DFT results

Mg2In3Sn in Fmmm | r2SCAN meta-GGA | main component Vzz of the EFG tensor at Sn -3.19 ×10²¹ V/m² | quadrupole asymmetry parameter for tin 0.79
La2Pd9In in Cmmm | r2SCAN meta-GGA | main component Vzz of the EFG tensor at La 11.9 ×10²¹ V/m² | quadrupole asymmetry parameter for lanthanum 0.07 | La quadrupolar coupling constant CQ (absolute value) 59.3 MHz | highest-frequency La NQR line 12.7 MHz | main component Vzz of the EFG tensor at In 16.1 ×10²¹ V/m² | quadrupole asymmetry parameter for indium 0.89